DFT results

B2 NiMn(110), 8.1-Å-thick slab by MACE-MPA-0 (machine-learned potential) => E_surf 1.70 J m⁻²